compound & symmetry & case & functional & remark & result \\
\hline
bare Ta(110) & - & C atom (in C2H5Al; bonded to 3 H and Al) of reacted AlMe3 (split into C2H5Al (on Ta), H (on Ta) and CH3 (on Ta)), coverage 0.81 per nm² & PBEsol ΔSCF on r2SCAN+rVV10 geometries & not checked against measurements; other products may be lower; a charge-transfer final state, so the main line may lie higher & ΔBE(C 1s) vs. C bonded to 3 H and Al in AlMe3(g) (adsorbate-free surface work function added) -1.03 eV \\
Ga vacancy with added 2 H near the interface of Al2O3 on As-terminated In0.5Ga0.5As(001) & - & 5.4 Å deep in In$_{0.5}$Ga$_{0.5}$As, interface 1, top As-terminated In$_{0.5}$Ga$_{0.5}$As(001)/Al$_{2}$O$_{3}$ interface & hybrid DFT (HSE06) & one site in one model; a metastable level; this method missed its lab check & defect transition level (+1/0) above E$_{V}$ of In$_{0.5}$Ga$_{0.5}$As 0.06 eV; defect transition level (0/-1) above E$_{V}$ of In$_{0.5}$Ga$_{0.5}$As 0.00 eV \\
cubic Mo & Im$\bar{3}$m, cubic & N_i–P_Mo defect pair, supercell: 108 sites, separation: 1.73 Å, shared host neighbors: none, Mo neighbors of N: 5 & DFT (r2SCAN) & - & displacement of P from the ideal lattice site 0.51 angstrom \\
amorphous multicomponent oxide with In, Ga and Zn cations in a mole ratio of 1:4:1 & - & Ga atom (bonded to 4 O at 1.82 to 1.88 Å) (the lower in coupling of 2 such), pristine, quenched model 7 & LAK on r2SCAN geometries & such values missed their lab check; a learned potential made the glass; the sign means little, as η is near 1 & ⁷¹Ga NMR quadrupolar coupling parameter C_Q 14.5 MHz \\
HfZrO$_{4}$ & Pc, monoclinic & F–Si defect pair (F$_\text{O}$–Si$_\text{Hf}$), polar orthorhombic phase, Hf and Zr in alternate (001) planes, charge 0, spin 1/2, on the O site with 2 Hf and 1 Zr at a mean 2.11 Å, about C1 symmetry, nucleus: Si with 3 O at 1.68 to 1.72 Å, part of the defect and with the most spin & DD-PBE0 on HSE06 geometries & this charge is never the stable one; the isotropic part lacks core polarization & ²⁹Si a$_{iso}$ -1637 MHz; b(²⁹Si) (A∥ = a + 2b) -57.3 MHz \\
rhombohedral perovskite LaAlO$_{3}$ & - & Au atom occupying a La lattice site (Au$_\text{La}$), dopant-favourable growth limit, (Δμ_Au, Δμ_La) = (0, -8.14) eV with respect to the elements & r2SCAN with HSE06 band edges & an unsure finite-size correction; not checked against measurements & formation energy in the -4 charge state with the Fermi level at the valence band maximum 17.36 eV \\
amorphous SiO$_{2}$ with a surface OH density of 4.1 nm⁻² & - & Cl atom (in ClOP; bonded to P) of the adsorbed product of the step O-H* + O-POCl2* → (O)2POCl* + HCl (earlier: POCl3 binds at O-H and loses Cl as HCl), coverage = 0.69/nm2 & HSE06 ΔSCF on r2SCAN+rVV10 geometries & not checked against measurements; one small patch, and a learned potential made the glass; the surface is metastable, as it has a lower form; the product may have lower forms & Cl 2p3/2 core-electron binding energy shift (ΔCEBE) relative to Cl bound to P in an isolated POCl$_{3}$ molecule -0.58 eV \\
orthorhombic Hf$_{0.5}$Zr$_{0.5}$O$_{2}$(100)/amorphous SiO$_{2}$ stack & - & O atom (bonded to 2 Si at 1.65 to 1.68 Å and 1 La at 2.48 Å; bonded to the added La; 0.6 Å into the amorphous SiO2 from the interface) at an O vacancy with 2 La in place of Hf and Zr beside it (charge 0; 0.8 Å into the orthorhombic Hf0.5Zr0.5O2 from the interface) in a stack & HSE06 ΔSCF & atoms' shifts narrowly missed their lab check; one small model of the interface; the alloy is an ordered stand-in; includes a wider rearrangement of the stack; atoms move off their sites & XPS binding-energy shift of O 1s from the same atom's defect-free value -0.04 eV \\
tungsten (110) after deposition of 14.2 O per nm² onto the bare surface & - & one impact of a neutral 15 eV Ar atom, incident along the normal, on a line that passes 1.43 Å from O 1.2 Å above the top and 1.75 Å from O 1.2 Å above the top, slab at 0 K & r2SCAN molecular dynamics & not checked against measurements; one trajectory, not a mean & exit energy of the reflected Ar 6.20 eV; ratio of outgoing to incoming kinetic energy for scattered argon 41.4 %; angle of reflection θ$_{r}$ of Ar relative to the normal 9 degrees; change in flight direction of the Ar projectile on reflection 171 degrees \\
reaction CH3* → CH2* + H* on Si-terminated tetragonal MoSi2(112) precovered with 6.5 CH3 per nm² & - & A = 1.24 nm² & r2SCAN+rVV10//rev-vdW-DF2 & the same calculation in rev-vdW-DF2 missed its lab check on clean surfaces' barriers; the layer has a lower arrangement that the search missed; the surface itself rearranges; the layer rearranges into a higher form than its reference, and a lower one may exist; may include a further rebuilding of the surface & change in transition-state energy from the clean surface, with both energies relative to the gas 0.34 eV \\
cubic BAs & - & Sb diffusing interstitially, path: the lowest for long-range travel, charge +1 & DFT (r2SCAN) & not checked against measurements & diffusion barrier at -1.5% volume change under isotropic (hydrostatic) strain 3.206 eV; diffusion barrier at +1.5% volume change under isotropic (hydrostatic) strain 3.281 eV; activation energy for migration in the most favorable orientation, (001) biaxial strain of -2% 3.416 eV; activation energy for migration in the most favorable orientation, uniaxially stressed along [110] to -1% strain 3.240 eV; activation energy for migration in the most favorable orientation, uniaxially stressed along [110] to +1% strain 3.198 eV \\
amorphous Ga-Zn oxide (Ga:Zn = 5:1) & - & Zn atom (bonded to 5 O; 3.25 Å from the defect) at interstitial H (charge +1; as a hydroxyl; nearest metals Ga at 2.5 Å, Ga at 2.5 Å, Ga at 2.8 Å, Zn at 3.1 Å and Zn at 3.3 Å) & DFT (r2SCAN) & such values missed their lab check; a learned potential made the glass & C_Q(⁶⁷Zn) 19.4 MHz; asymmetry η$_{Q}$ of the quadrupole coupling tensor 0.86 \\
tetragonal SrTiO3 & I4/mcm & Hg on Ti's site, charge -1, spin 1/2, about C1 symmetry, nucleus: O with 1 Ti at 1.78 Å, 1 Hg at 2.24 Å and 3 Sr at 2.47 to 2.99 Å, 2.24 Å from the atom with the most spin & hybrid DFT (HSE06) & this charge is never the stable one; some of the distortion may be the host's own & local p-channel spin population (PAW-sphere projection) -0.005 electrons \\
Ir(111), with a quarter layer of O in fcc hollows (2×2) & - & band of the C-C stretch of CH bonded to two C and Ru (the lower in wavenumber of 2 such; 2 modes per cell) at the reacting site after the step RuCp2 → C10H9Ru* + H* (RuCp2 dissociates at a C-H bond of a ring), 1.0 nm² cell & rev-vdW-DF2 & not checked against measurements; the product may have lower forms & infrared intensity per cell for polarization perpendicular to the surface 0.5 km/mol \\
Mo_2 cluster on Si(100)-(2×1) with H on both dimer atoms, one apiece & - & lowest energy found, reactions with the surface allowed & HSE06+D3(BJ)//r2SCAN+rVV10 & the same calculation in r2SCAN+rVV10 missed its lab check; an atom lies within the surface; the lowest form lies wholly beneath the top layer; it reacts with the surface, and a lower structure may well be missing & binding energy per atom relative to isolated adatoms (positive = bound) 0.01 eV; E$_{bind}$ per atom, free-atom reference (positive = stable) 3.47 eV \\
rutile SnO$_{2}$ & - & Zn atom occupying a Sn lattice site (Zn$_\text{Sn}$), charge +1, spin 3/2, about Cs symmetry, nucleus: Sn with 6 O at 2.02 to 2.18 Å, 3.7 Å from the atom with the most spin, mean of 2 alike & hybrid DFT (HSE06) & a lower, rearranged state exists; the isotropic part lacks core polarization & ¹¹⁹Sn isotropic hyperfine parameter 47.2 MHz; ¹¹⁹Sn dipolar hyperfine coupling T (A∥ = a$_{iso}$ + 2T) 2.01 MHz \\
tetragonal TiTaN$_{2}$ & I4$_{1}$/amd, tetragonal & vacancy-mediated Ga diffusion, ordered-alloy cell, substitutional defect at N as a complex with a N monovacancy & optB86b-vdW on r2SCAN geometries & the same calculation in r2SCAN missed its lab check; diffusion in real samples may be far faster & E$_{a}$ for diffusion, equilibrium c$_{v}$, vs. N$_{2}$ 4.57 eV \\
TiSi2 & Cmcm & Ni migration by the vacancy mechanism, on Si's site, paired with a vacancy of Si, axes a < c < b & RPBE on r2SCAN geometries & the same calculation in r2SCAN missed its lab check & activation energy of diffusion at a fixed vacancy concentration 1.47 eV \\
the gas-phase abstraction Ir(Me-amd)(CO)2 + OH → Ir(CH3NC(CH2)NCH3)(CO)2 + H2O & - & Me-amd: N,N'-dimethylacetamidinate & ωB97X-D3(BJ) & - & partial atomic charge (Hirshfeld) on Ir in product 1 0.07 e; length of the newly formed O–H bond in the second product 0.96 angstrom; BO_Mayer(O–H) of the new bond in product 2 1.00; Hirshfeld charge on O in the second product -0.33 e \\
zinc-blende GaAs & F$\bar{4}$3m, cubic & C–vacancy defect pair (C$_\text{As}$–V$_\text{As}$), charge +2, Cs symmetry, local vibrational mode: the 3rd highest of 3, mainly a stretch of Ga-C & RPBE at r2SCAN's lattice & - & vibrational wavenumber in the harmonic approximation using a cell with 64 sites and a single k point 500 cm^-1 \\
amorphous oxide of In and Zn in the atomic ratio 1:5 & - & O atom (bonded to 2 In and 1 Zn; 3.28 Å from the defect) at interstitial H (charge -1; as H on metal; nearest metals Zn at 1.7 Å, Zn at 1.7 Å, Zn at 2.9 Å, Zn at 3.1 Å and Zn at 3.2 Å) & DFT (r2SCAN) & not checked against measurements; a learned potential made the glass; usually not the lowest form at this charge; without the cell's charged background, about 0.2 eV higher per unit of positive charge; with the core hole its sign may differ & initial-state O 1s core-level shift (CLS) from the mean O binding energy in the defect-free film -0.43 eV; change in the atom's initial-state O 1s binding energy on introducing the defect -0.14 eV \\
NH$_{2}$* on Rh(100) & - & A = 1.16 nm² & r2SCAN+rVV10//rev-vdW-DF2 & - & average formation energy per adsorbate with respect to NH$_{3}$ and H$_{2}$ gases, 11.2 adsorbates/nm² -0.35 eV; average formation energy per adsorbate with respect to NH$_{3}$ and H$_{2}$ gases, 12.0 adsorbates/nm² -0.25 eV; average formation energy per adsorbate with respect to NH$_{3}$ and H$_{2}$ gases, 13.8 adsorbates/nm² -0.08 eV \\
cubic La2O3 & Ia-3 & Pb on La's site, on the 8a site with 6 O neighbours at a mean 2.45 Å & DD-RSH-CAM & spin-orbit coupling matters here, and is left out; r2SCAN misplaces the host's 4f levels; the host's gap may be too wide; this method missed its lab check & (-/+) level relative to the valence band maximum 3.00 eV; (-/+) level's depth below the conduction band minimum 3.21 eV \\
O vacancy with added F near the amorphous Al$_{2}$O$_{3}$/amorphous SiO$_{2}$ interface & - & 2.1 Å deep in a-Al$_{2}$O$_{3}$, measured from interface 1 & hybrid DFT (HSE06) & one site in one model; an unsure charge correction; a lower structure may be missing; not checked against measurements & binding energy of F relative to a free F atom (positive if bound), Fermi level at the VBM of amorphous Al$_{2}$O$_{3}$ 2.71 eV; binding energy E$_{b}$ referenced to an isolated F atom, positive for a bound state, for the Fermi level at the middle of the amorphous Al$_{2}$O$_{3}$ band gap 5.43 eV \\